an O vacancy with added 2 H near the interface of amorphous HfO2 on amorphous InGaZn4O7, 0.2 Å into the amorphous HfO2 from interface 1 by HSE06 (remark: one site in one model; includes a wider rearrangement of the stack; not checked against measurements) -> binding energy of 2 H relative to free atoms (positive = bound), in charge state +1 before and after 3.00 eV
defect complex V_O + 2 H near the heterointerface of an amorphous Al₂O₃ film on amorphous InGaZn₄O₇, 0.2 Å into the amorphous InGaZn4O7 from interface 2 by HISS (remark: one site in one model; a lower structure may be missing; includes a wider rearrangement of the stack; not checked against measurements) -> binding energy of 2 H relative to free atoms (positive = bound), in charge state +2 before and after 5.94 eV